Q: What does harmonic transition-state theory on r2SCAN+rVV10//rev-vdW-DF2 give for the reaction CH3OH* → CH3O* + H* on Mo(321) precovered with 3.6 N(CH3)2 per nm² (1.11 nm² cell) (remark: the same calculation in rev-vdW-DF2 missed its lab check on clean surfaces' barriers; any barrier to entering the layer is left out)?
A: The log10 γ (reaction probability per gas-phase collision with the surface, no blocking by the layer, 300 °C) is -0.7.

Q: What does harmonic transition-state theory on RPBE//rev-vdW-DF2 give for CH3CH2OH* → CH3CH2O* + H* on Ru(0001) with 1.9 nm⁻² of preadsorbed 1,3-cyclohexadiene (1.59 nm² cell, chd: 1,3-cyclohexadiene) (remark: any barrier to entering the layer is left out)?
A: The log10 γ (reaction probability per gas-phase collision with the surface, no blocking by the layer, 300 °C) is -10.6.

Q: What does harmonic transition-state theory on rev-vdW-DF2 give for the decomposition of surface-bound CH3CH2I to surface-bound CH3CHI and H on Ir(111) with 2.9 coadsorbed PF3 per nm² (A = 1.03 nm²) (remark: this method missed its lab check on clean surfaces' barriers; any barrier to entering the layer is left out; further bonds break past the saddle)?
A: The log10 γ (reaction probability per gas-phase collision with the surface, no blocking by the layer, 300 °C) is -1.6.

Task: estimate the harmonic transition-state theory on r2SCAN+rVV10//rev-vdW-DF2 result for the reaction Ti(N(CH3)2)2Cl2* → Ti(N(CH3)2)2Cl* + Cl* on Al-terminated γ-TiAl(110) precovered with 6.6 H per nm² (A = 1.37 nm²) (remark: the same calculation in rev-vdW-DF2 missed its lab check on clean surfaces' barriers; the energy of spin polarization is rev-vdW-DF2's; counts from the reactant's rearranged layer; the slab's lower magnetic state isn't used; may be too fast, as any rise to the separated fragments isn't counted).
Answer: log10 γ (reaction probability per gas-phase collision with the surface, no blocking by the layer, 300 °C) 0.0

Task: estimate the harmonic transition-state theory on optB88-vdW//rev-vdW-DF2 result for the reaction Al(CH3)2Cl* → Al(CH3)Cl* + CH3* on Al/Ni-terminated NiAl(110) precovered with 7.5 CH3 per nm² (0.94 nm² cell) (remark: the same calculation in rev-vdW-DF2 missed its lab check on clean surfaces' barriers; the layer has a lower arrangement that the search missed; the barrier may be far too high, as the path may not begin at the reactant's lowest pose; the saddle has no imaginary mode on a rigid slab; the layer rearranges into a higher form than its reference, and a lower one may exist; may be too fast, as any rise to the separated fragments isn't counted).
Answer: log10 γ (reaction probability per gas-phase collision with the surface, no blocking by the layer, 300 °C) -12.3

Task: estimate the harmonic transition-state theory on r2SCAN+rVV10//rev-vdW-DF2 result for Al(CH3)2Cl* → Al(CH3)2* + Cl* on an Al3Sc(111) slab (Al/Sc-terminated) with a preadsorbed Cp coverage of 3.0 nm⁻² (A = 2.03 nm²) (remark: the same calculation in rev-vdW-DF2 missed its lab check on clean surfaces' barriers; the saddle has no imaginary mode on a rigid slab; the surface itself rearranges; may include a further rebuilding of the surface; may be too fast, as any rise to the separated fragments isn't counted).
Answer: log10 γ (reaction probability per gas-phase collision with the surface, no blocking by the layer, 300 °C) -1.2

Q: What does harmonic transition-state theory on r2SCAN+rVV10//rev-vdW-DF2 give for the reaction Rh(acac)(cod)* → Rh(cyclo[CH2CH2CHCHCH2CHCHCH])(acac)* + H* on Rh(111) precovered with 5.1 O per nm² (1.57 nm² cell, acac: acetylacetonate, cod: 1,5-cyclooctadiene) (remark: the same calculation in rev-vdW-DF2 missed its lab check on clean surfaces' barriers; any barrier to entering the layer is left out; the slab's lower magnetic state isn't used; may be too fast, as any rise to the separated fragments isn't counted)?
A: The log10 γ (reaction probability per gas-phase collision with the surface, no blocking by the layer, 300 °C) is 0.0.

Task: estimate the harmonic transition-state theory on optB88-vdW//rev-vdW-DF2 result for dissociation of adsorbed SiHCl3 into adsorbed SiHCl2 and adsorbed Cl on Ni-terminated δ-Ni2Si(100), axes ordered b < a < c, at a CO precoverage of 5.7 nm⁻² (A = 1.05 nm²) (remark: the same calculation in rev-vdW-DF2 missed its lab check on clean surfaces' barriers; the saddle has no imaginary mode on a rigid slab; the layer rearranges into a higher form than its reference, and a lower one may exist; the barrier may be too low, as DFT didn't follow the whole path).
Answer: log10 γ (reaction probability per gas-phase collision with the surface, no blocking by the layer, 300 °C) -2.9